First-principles data

BaMg2 (Fd-3m, No. 227)
functional: r2SCAN
interband ε2 (3 eV): 7.0
interband ε2 (5 eV): 1.7